DFT (LDA) run on rhombohedral Mn2InTaO6 [R3] finished: highest spin magnetic moment among all atomic sites = 4.413 Bohr magnetons
optB86b-vdW run on monoclinic PbCd3SeS3 [Cm] (remark: doubtful: it includes the strain energy of another functional's geometry) finished: mixing energy relative to PbCd3S4 and PbCd3Se4 in the Cm structure = 0.177 meV atom⁻¹